Computed values

A Si dangling bond (backed by two Si and one O) (charge 0; spin moment 1 μB; 0.5 Å into the Si from the Si/SiO2 interface at the channel's upper face; nearest its centre are Si at 0.0 Å, O at 1.7 Å and Si at 2.3 Å) in a stack of Si(001) channel with La-doped HfO2/SiO2 as gate dielectric was studied in PBEsol on HSE06 geometries (remark: atoms' shifts narrowly missed their lab check; one small model of the interface), where its defect-induced Si 2p core-level binding energy shift (initial-state approximation, mean of 2 atoms at 4.2 Å from the defect centre) equals 0.00 eV.
As on O's site in α-Ga2O3 (space group R-3c) (charge -1, no free-carrier scattering, 1e20 defects/cm³, averaged over directions) was studied in PBEsol (partly with r2SCAN force constants) + T-matrix and Boltzmann transport (remark: the same calculation in r2SCAN missed its lab check on dopants that give free carriers; the defect's scattering is probably a little low), where its lattice thermal conductivity reduction at 300 K equals 30 % and its added lattice thermal resistivity Δ(1/κL) at 300 K equals 28 m K/kW.
Within PBEsol ΔSCF on r2SCAN+rVV10 geometries, a C atom (bonded to 3 H and In; one of 3 alike) of intact adsorbed InMe3 on Si(100)-(2×1) with every dimer capped by one OH and one H, the OH groups aligned on one side of the row (coverage = 0.85/nm2) (remark: not checked against measurements) is found to have a C 1s BE shift relative to C coordinated to 3 H and one In in trimethylindium (TMI) vapor of -1.88 eV.
the aqueous cleavage of the Si-Ge bond of SiH2(OH)-GeH3 (a cluster model of SiGe) by F⁻ (3 further explicit waters, etchant at 1 mol/L, associative path) was studied in PBE0-D3(BJ)/SMD//B3LYP-D4 (remark: this method missed its lab check; rough, as its top isn't a saddle; ωB97M-V's barriers for Ge and SiGe are far above those from measured etch rates), where its Δ‡G at 25 °C (greatest increase from the reactants or any preceding local minimum) equals 47.6 kJ mol⁻¹ and its common logarithm of the transition-state theory (TST) rate per bond per second in 1 molar etchant at 25 °C equals 4.5.
Within DD-PBE0, nitrogen incorporated in place of oxygen in an amorphous oxide of In, Ga and Zn in the atomic ratio 1:4:1 (O site originally coordinated by two Ga (1.81, 1.91 Å) and one In (2.12 Å), Fermi level at the CBM, referenced to ½N2 and ½O2) (remark: a learned potential made the glass; not checked against measurements, and a related check on crystals missed; a single hole may be bound too weakly; one site in one model) is found to have a formation energy at charge 0 of 4.65 eV.
Within a collision-limit estimate on PBE0-D3(BJ), the gas-phase reaction RhCp(CO)(py) → RhCp(py) + CO (py: pyridine) (remark: not checked against measurements) is found to have a log10 of an upper bound on the high-pressure rate constant in s⁻¹ at 200 °C of 1.0, a log10 of an upper bound on the high-pressure rate constant in s⁻¹ at 300 °C of 3.9 and a log10 of an upper bound on the high-pressure rate constant in s⁻¹ at 400 °C of 5.9.
An O atom (bonded to 1 Ga and 2 Zn; 3.13 Å from the defect) at interstitial H (charge -1; as H on metal; nearest metals Zn at 1.6 Å, Zn at 1.8 Å, Zn at 3.3 Å, Ga at 3.4 Å and Ga at 3.7 Å) in amorphous InGaZnO4 of low density (5.24 g/cm³) was studied in HSE06 on r2SCAN geometries (remark: such values missed their lab check; a learned potential made the glass; usually not the lowest form at this charge), where its electric quadrupole coupling constant C_Q of the O-17 nucleus equals 4.90 MHz.
Within transition-state theory on rev-vdW-DF2//r2SCAN+rVV10, the reaction RuO3(OH)* + H2 → (RuO3(OH)·H2)* (with its H-H bond parted) on hydroxylated monoclinic ZrO2(-111), with 4.5 bridging OH per nm², carrying the product of O-H* + RuO4 → O-RuO3(OH)* (surface cell area 1.33 nm², p = 10 Pa) (remark: not checked against measurements) is found to have a log10 of the net rate per site in s⁻¹ at 150 °C, ignoring competing reactions of 1.5, a log10 of the net rate per site in s⁻¹ at 250 °C, ignoring competing reactions of 1.8, a log10 of the net rate per site in s⁻¹ at 350 °C, ignoring competing reactions of 1.9 and a log10 of the net rate per site in s⁻¹ at 450 °C, ignoring competing reactions of 2.1.
Within RPBE + Boltzmann transport with electron-phonon scattering, LiIr (space group P-6m2) (remark: the same calculation in r2SCAN missed its lab check on Hall coefficients for a constant mean free path; so anisotropic that a polycrystal's value can lie far from the mean; may not be converged) is found to have a 295 K ordinary Hall coeff. (low field, B along a, − for electrons, + for holes) of 2.31 ×10⁻¹⁰ m³/C, a low-field ordinary Hall coefficient RH at 295 K for B ∥ c of 2.35 ×10⁻¹⁰ m³/C and a direction-averaged ordinary low-field Hall coefficient RH at 295 K (negative for electrons) of 2.32 ×10⁻¹⁰ m³/C.
Within r2SCAN, a substitutional S atom in ruthenium metal (space group P63/mmc) is found to have a point-defect relaxation volume from a 216-site supercell calculation of 1.5 Å^3, a minimum interatomic distance between the defect atom and Ru of 2.35 Å, an off-center displacement of the S defect atom of 0.49 Å and a Bader net charge of the sulfur atom forming the defect of -0.56 e.
The Li–H complex (Li_{Zn}–H_{i}) in zinc(II) oxide (charge 0, C3v symmetry, local vibrational mode: the 3rd highest of 5, shared by the defect's Li and H, 2-fold degenerate) was studied in r2SCAN (remark: may lie within the host's longitudinal optical band), where its kinetic energy distribution (KED) fraction for the Li atom in the defect equals 0.40, its kinetic energy distribution (KED) fraction for the H atom in the defect equals 0.14, its kinetic energy distribution (KED) fraction for the more strongly contributing of 2 O atoms located 1.87 Å from the defect Li equals 0.11, its squared amplitude of the normalised mass-weighted eigenvector on one O atom at a distance of 1.88 Å from the defect Li equals 0.10, its kinetic energy distribution (KED) fraction for the more weakly contributing of 2 O atoms located 1.87 Å from the defect Li equals 0.10 and its squared amplitude of the normalised mass-weighted eigenvector on one O atom at a distance of 0.97 Å from the defect H equals 0.04.
an O vacancy with two H inside, in amorphous InGaZnO (cation ratio In:Ga:Zn = 1:3:6) (per-site values, averaged) was studied in DD-PBE0 (remark: a learned potential made the glass; not checked against measurements), where its minimum activation barrier for one-step conversion of two M–H bonds to one M–H bond and one O–H bond at charge 0 equals 1.26 eV and its lowest single-jump barrier, M–H → M′–H, charge 0 equals 0.82 eV.
(La, Nb):Hf0.5Zr0.5O2, antipolar orthorhombic Pbca, La/(all cations) = 12.5%, Nb/(all cations) = 12.5% (stress-free, Hf12Zr12La4Nb4O64 SQS supercell, one configuration) was studied in HSE06 on r2SCAN+rVV10 geometries (remark: not checked against measurements), where its E − E_Pca2_1 equals 5.6 meV per formula unit.
the gas-phase silylation reaction GeCl4 + SiHCl3 → GeCl3SiCl3 + HCl was studied in ωB97X-D3(BJ), where its length of the reacting Ge–Cl bond in the first reactant equals 2.11 Å, its Mayer bond order of the first reactant's reacting germanium–chlorine bond equals 1.12, its Hirshfeld stockholder charge of the first reactant's germanium atom equals 0.42 e, its reacting H-Si bond distance in reactant 2 equals 1.47 Å and its H-Si Mayer BO (reacting bond, reactant 2) equals 0.94.
Within optB88-vdW//rev-vdW-DF2, the reaction Me-amd* → CH3NC(CH3)NCH2* + H* on Ni/Si-terminated NiSi(111) (Me-amd: N,N'-dimethylacetamidinate) (remark: not checked against measurements) is found to have a reaction energy relative to isolated adsorbed species, without coadsorbate interactions of -0.12 eV.
Within binary-encounter-Bethe (BEB) theory on Hartree-Fock orbitals with an ωB97M-V threshold, gaseous Zr(NMe2) (name: (dimethylamido)zirconium) (remark: not checked against measurements; Hartree-Fock's electronic state may differ from DFT's; a ground state's spin is unsure) is found to have a Maxwellian-averaged ionization rate coefficient at an electron temperature of 2 eV of 3.3e-15 m³/s, a Maxwellian-averaged ionization rate coefficient at an electron temperature of 3 eV of 1.2e-14 m³/s, a Maxwellian-averaged ionization rate coefficient at an electron temperature of 5 eV of 4.4e-14 m³/s and a Maxwellian-averaged ionization rate coefficient at an electron temperature of 10 eV of 1.4e-13 m³/s.
polar orthorhombic (Pca21) Hf0.5Zr0.5O2 with Al on 12.5% of the cation sites and F on 6.25% of the anion sites (stress-free, Hf14Zr14Al4O60F4 SQS supercell, one configuration) was studied in PBEsol (remark: a more distorted form of the stress-free polar phase is lower), where its tr(ε^S)/3 (static, relative) equals 25.5, its ε11^S (static, a = long axis) equals 20.4, its static dielectric constant along b at fixed strain equals 25.6 and its static relative permittivity εr along the polar c-axis at constant strain equals 30.6.
the reaction Co(CO)4* → Co(CO)3* + CO* on Si-terminated CoSi2(111) precovered with 16.1 Si per nm² (1.12 nm² cell) was studied in optB88-vdW//rev-vdW-DF2 (remark: this method puts whole depositions too far uphill), where its reaction energy relative to isolated adsorbed species, without coadsorbate interactions equals 0.79 eV.
Within HSE06 on r2SCAN+rVV10 geometries, Gd-doped polar orthorhombic ZrO2 (Pca2₁) with Gd on 6.25% of cation sites and charge-compensating vacancies on 1.56% of O sites ((111) film with εxx = εyy = -1% in the film plane, one Zr30Gd2O63 SQS supercell, homogeneous reversal via space group Pbcm, O atoms traversing the cation planes) (remark: 4f levels left out) is found to have a computed E_gap (at the transition state) of 4.6 eV.
Within vdW-DF2, ClF3 adsorbate on TiN(111) with a mixed O/O-H termination (2:1) that completely fills the next-layer N sites (coverage 1.08 per nm², reacted: split into Cl (on Ti), 2 × F (on Ti) and HF (with H from the surface, unbound), 3 Cl-F bonds opened) (remark: an idealized termination) is found to have a shortest bond length between an F atom of the adsorbate and an Ti atom of the surface of 1.81 Å.
An O atom (bonded to 2 In and 1 Ga; 3.53 Å from the defect) at interstitial H (charge -1; as a hydroxyl; nearest metals In at 2.5 Å, In at 2.6 Å, In at 2.8 Å, Zn at 2.8 Å and Ga at 3.0 Å) in amorphous In-Ga-Zn oxide (In:Ga:Zn = 1:1:2) was studied in r2SCAN (remark: such values missed their lab check; a learned potential made the glass; metals trap two of the electrons, and in HSE06 such forms are almost never as stable as charge +1; includes a lasting rearrangement of the glass), where its electric quadrupole coupling constant C_Q of the O-17 nucleus equals 3.99 MHz and its asymmetry parameter η of the electric field gradient tensor equals 0.51.
the gas-phase dissociative ionization e⁻ + MnO2Cl → MnO2 + Cl⁺ + 2 e⁻ was studied in CCSD(T)//ωB97X-D3(BJ) (remark: not checked against measurements; some of this molecule's thresholds have a large triples correction; a ground state's spin is unsure; spin-contaminated), where its thermochemical threshold at 0 K equals 16.33 eV.
An O atom (bonded to 3 In at 2.07 to 2.08 Å) in amorphous In-Ga-Zn oxide (In:Ga:Zn = 3:1:1) (defect-free, quenched sample 2) was studied in r2SCAN with semicore states (remark: such values missed their lab check; a learned potential made the glass), where its electric quadrupole coupling constant C_Q of the O-17 nucleus equals 5.03 MHz.
Pt(acac)2 adsorbed on the clean Cu(111) surface (associative (non-dissociative) adsorption at 0.67 nm⁻²) was studied in r2SCAN+rVV10, where its shortest bond length between an Pt atom of the adsorbate and an Cu atom of the surface equals 2.95 Å and its largest change in Pt-O bond length on adsorption equals 0.013 Å.